Simulation summary

TiRuPtGa in I-4m2 was studied in DFT (r2SCAN) (remark: metallic, and in good metals electrons carry most of the heat), where its Pugh's ratio B/G equals 2.29, its vl equals 5.45 km s⁻¹, its transverse wave speed cT equals 2.87 km s⁻¹, its average elastic wave velocity vm equals 3.21 km s⁻¹, its θ_Debye equals 392 K and its κ_min equals 1.1 W m⁻¹ K⁻¹.